Formula	Space group	Case	Functional	Remark	Result
clean Si(001)-(2×1) surface	-	band of the antisymmetric B-H stretch of BH2 bonded to two Ge (one mode per cell) at the reacting site after the step BH3(g) → BH2* + H* (at the two atoms of one dimer (bare Ge and bare Ge)), 2.4 nm² cell	r2SCAN+rVV10	the product may have lower forms	harmonic vibrational frequency 2611 1/cm; anharmonic wavenumber estimated from a Morse potential 2507 1/cm; harmonic vibrational frequency upon H-to-D isotopic substitution 1954 1/cm
alpha-quartz SiO2	P3_221, #154	potassium–boron complex (K(i)–B(Si)), charge 0, C1 symmetry, local vibrational mode: the 2nd highest of 2, in a phonon gap	PBEsol at r2SCAN's lattice	its lab check passed, but had no case like this; the structure may be metastable in r2SCAN; may lie within the host's longitudinal optical band	harmonic frequency 894 1/cm